{"formula": "clean α-Al₂O₃(0001) slab", "case": "surface Al atom (bonded to 3 O, and to F of the adsorbate; 0.2 Å above the adsorbate-free surface's top heavy atom) beside intact adsorbed CH2F2, coverage 0.73 × 10¹⁴ cm⁻²", "xc": "PBEsol ΔSCF on r2SCAN+rVV10 geometries", "remark": "its lab check passed, but had no case like this", "ΔEB(Al 2p3/2) relative to the substrate line [eV]": 0.37}
{"formula": "AlN(0001), with three F for every four top Al atoms", "case": "surface Al atom (bonded to F and 2 N, and to F of the adsorbate; 1.8 Å below the adsorbate-free surface's top heavy atom) beside reacted CF2 (split into C (on Al and N) and 2 × F (on Al)), coverage 1.00 per nm²", "xc": "HSE06 ΔSCF on r2SCAN+rVV10 geometries", "remark": "its lab check passed, but had no case like this; the slab has an unscreened polarization field; the slab's own field lowers the top's lines by roughly 0.55 eV against the substrate's; other products may be lower", "ΔEB(Al 2p3/2) relative to the substrate line [eV]": 0.79}